DFT results

At the r2SCAN + Landauer transport level, the Σ19 (532)[-111] symmetric tilt grain boundary in L12 Al3Sc (remark: this method missed its lab check on pure metals' clean boundaries) shows a RA of 2.43 fΩ m², an average electron reflection coefficient of 57.8 % and a Landauer conductance per unit cross-sectional area of 0.2381 ×10¹⁵ S/m².

According to one-shot HSE06 on r2SCAN+rVV10 orbitals and geometries, a free-standing (111) slab of polar orthorhombic (Pca21) Hf0.5Zr0.5O2 with 5 cation layers (P ∥ c, alternating Hf/Zr planes, 1×2 cell, 3 OH⁻ (+ face) and 3 H⁺ (− face) adsorbed per 91 Å²) (remark: not checked against measurements; sensitive to the arrangement of H; the k-mesh can miss a band edge) has an ionization potential E_vac − E_VBM at the positively polarized surface of 7.09 eV, an IP on the negative side of the polarization of 6.30 eV, a χ (P⁺ surface) of 1.98 eV, an electron affinity χ of the negatively poled surface of 1.18 eV and a calculated energy band gap (counting any surface states) of 5.12 eV.

According to r2SCAN+rVV10, N2H4 adsorbed on bare Cu2O(111) (coverage 0.81 per nm², intact) has a Bader net charge on the adsorbed molecule or its fragments of 0.16 e and an E_vac(after adsorption) − E_vac(before adsorption) of -0.37 eV.

According to PBEsol + Landauer transport, Co at the Σ7 (321) symmetric tilt boundary with a [-111] tilt axis in fcc rhodium (substituted for Rh, areal solute concentration 1.23 atoms/nm²) (remark: the same calculation in r2SCAN missed its lab check on pure metals' clean boundaries; what a magnetic solute adds depends strongly on the functional; may not be converged) has a spin-up specific resistance of 0.983 fΩ m² and a spin-resolved specific resistance (spin down) of 1.04 fΩ m².